Calculations on F on O's site in amorphous Ga-Zn oxide (Ga:Zn = 5:1) (at an O site originally bonded to Ga at 1.81 Å, Ga at 1.84 Å, Zn at 2.08 Å) with DD-PBE0 (remark: a learned potential made the glass; not checked against measurements; one site in one model) yield a Fermi level, counted upwards from the conduction band minimum, at which the ion takes two electrons and parts into a neutral O vacancy and a distant ion (charge +1) of -0.84 eV.
Calculations on fluorine substituting for oxygen in amorphous InGaZnO4 (mean over 3 sites with 3 In + 1 Ga around the replaced O) with HSE06 (remark: a learned potential made the glass; not checked against measurements; some of the neutral vacancies are shallow in r2SCAN, and may ionise in a larger cell) yield a Fermi level, counted upwards from the conduction band minimum, at which the ion takes two electrons and parts into a neutral O vacancy and a distant ion (charge +1) of 0.70 eV.
With r2SCAN, we obtain for F on O's site in amorphous In-Ga-Zn oxide (In:Ga:Zn = 1:1:2) (at an O site originally bonded to In at 2.04 Å, Zn at 2.07 Å, Zn at 2.10 Å, In at 2.17 Å) (remark: a learned potential made the glass; not checked against measurements; one site in one model) a Fermi level, counted upwards from the conduction band minimum, at which the ion takes two electrons and parts into a neutral O vacancy and a distant ion (charge +1) of 0.40 eV.
With HSE06 (relaxed in HSE06), we obtain for substitutional F on the O site in amorphous In-Zn-O (In:Zn = 1:3) (at an O site originally bonded to Zn at 1.93 Å, Zn at 1.96 Å, In at 2.17 Å, Zn at 2.19 Å) (remark: a learned potential made the glass; not checked against measurements; one site in one model) a Fermi level, counted upwards from the conduction band minimum, at which the ion takes two electrons and parts into a neutral O vacancy and a distant ion (charge +1) of 1.01 eV.